First-principles data

r²SCAN run on Mg3Hf3Ni5Pd in Cmm2 finished: mean bond length at the Ni site for 14-fold coordination = 2.906 angstrom
r²SCAN run on Mg3Hf3NiPd5 in Cmm2 finished: mean bond length at the Ni site for 14-fold coordination = 2.988 angstrom